DFT results

Calculations on the dissociation of ZrCl3(OSiH3) into ZrCl2(OSiH3) and Cl in the gas phase with ωB97M-V//ωB97X-D3(BJ) (remark: not checked against measurements) yield a bond dissociation energy at 0 K of 4.96 eV.
With CCSD(T)//ωB97X-D3(BJ), we obtain for the dissociation of MoClI into MoI and Cl in the gas phase (remark: not checked against measurements) a bond dissociation energy at 0 K of 3.82 eV.
Calculations on the dissociation of VI4 into VI3 and I in the gas phase with B2GP-PLYP-D3(BJ)//ωB97X-D3(BJ) (remark: not checked against measurements; an electronic state is unsure) yield a bond dissociation energy at 0 K of 2.62 eV.
With PBE0-D3(BJ)//ωB97X-D3(BJ), we obtain for the Zn + Br dissociation channel of the isolated ZnBr molecule (remark: not checked against measurements) a bond dissociation energy at 0 K of 1.75 eV.
With B2GP-PLYP-D3(BJ)//ωB97X-D3(BJ), we obtain for the dissociation of GaFCl into GaCl and F in the gas phase (remark: not checked against measurements) a bond dissociation energy at 0 K of 3.09 eV.
Calculations on the gas-phase dissociation ZnMe(OSiH3) → Zn(OSiH3) + CH3 with B2GP-PLYP-D3(BJ)//ωB97X-D3(BJ) (remark: not checked against measurements) yield a bond dissociation energy at 0 K of 3.21 eV.
Calculations on the gas-phase dissociation MoH2F4 → MoH2F3 + F with B2GP-PLYP-D3(BJ)//ωB97X-D3(BJ) (remark: not checked against measurements) yield a bond dissociation energy at 0 K of 3.67 eV.
With PBE0-D3(BJ)//ωB97X-D3(BJ), we obtain for the gas-phase dissociation BMeEt → BMe + C2H5 (remark: not checked against measurements) a bond dissociation energy at 0 K of 3.27 eV.
Calculations on the gas-phase dissociation GeCl4(NHMe2) → GeCl3(NHMe2) + Cl with B2GP-PLYP-D3(BJ)//ωB97X-D3(BJ) (remark: not checked against measurements) yield a bond dissociation energy at 0 K of 3.25 eV.
With ωB97M-V//ωB97X-D3(BJ), we obtain for the gas-phase dissociation Ru(C4H6)(CO)2 → Ru(C4H6)(CO) + CO (ligand: butadiene) (remark: not checked against measurements) a bond dissociation energy at 0 K of 1.74 eV.
With r²SCAN-D4//ωB97X-D3(BJ), we obtain for the dissociation of gaseous B(CF3) into B and CF3 (remark: not checked against measurements) a bond dissociation energy at 0 K of 3.04 eV.
With PBE0-D3(BJ)//ωB97X-D3(BJ), we obtain for the Sn + Br dissociation channel of the isolated SnBr molecule (remark: not checked against measurements; an atom's spin-orbit lowering may be too small) a bond dissociation energy at 0 K of 3.40 eV.
Calculations on the gas-phase dissociation iPrNH2 → (CH3)2CNH2 + H (parent molecule: isopropylamine) with r²SCAN-D4//ωB97X-D3(BJ) (remark: not checked against measurements) yield a bond dissociation energy at 0 K of 3.56 eV.
With B2GP-PLYP-D3(BJ)//ωB97X-D3(BJ), we obtain for Mo(C2H4)(CO) → Mo(C2H4) + CO (gas phase) (remark: not checked against measurements; a ground state's spin is unsure) a bond dissociation energy at 0 K of 1.23 eV.
With ωB97M-V//ωB97X-D3(BJ), we obtain for the dissociation of TaCl5 into TaCl4 and Cl in the gas phase (remark: not checked against measurements) a bond dissociation energy at 0 K of 3.52 eV.
With B2GP-PLYP-D3(BJ)//ωB97X-D3(BJ), we obtain for Si(GeH3)F3 → SiF3 + GeH3 (gas phase) (remark: not checked against measurements) a bond dissociation energy at 0 K of 3.40 eV.